Simulation summary

| compound | symmetry | theory | remark | result |
|---|---|---|---|---|
| P-3m1 titanium ditelluride (0001) on a R-3m calcium cyanamide (01-12) substrate | - | r2SCAN+rVV10 with HSE06 band edges | this method failed a lab check: a barrier's change between two metals on one substrate | electron barrier 4.03 eV; hole barrier 0.825 eV |
| Mg4OSe3 | Pmn21, No. 31 | HSE06 | - | calculated least direct gap 3.19 eV; calculated band gap with spin-orbit coupling 3.07 eV |